Simulation summary

* bare Co(0001) versus methylated amorphous SiO2 (SiOCH model) with 2.8 Si-CH3 per nm² and 1.4 OH per nm², initial uptake of bis(ethylcyclopentadienyl)ruthenium after the inhibitor bis(dimethylamino)dimethylsilane (100 Pa; a layer with a one-molecule gap in each cell wherever it stays, which leaves Co(0001) and SiOCH with none), precursor supplied at 10 Pa: transition-state theory on r2SCAN+rVV10 (no better than guessing on published processes) (remark: this method missed its lab check on sticking probabilities; first steps on ideal surfaces, not a film's selectivity; one patch of a glass that a learned potential made; the slab may have a lower form; this approach missed its lab check on selectivity; uptake on Co(0001) may be too high; uptake on SiOCH may be too high) log10 of the uptake selectivity for Co(0001) over SiOCH (ratio of rates) at 250 °C 18.6, log10 of the uptake selectivity for Co(0001) over SiOCH (ratio of rates) at 350 °C 15.3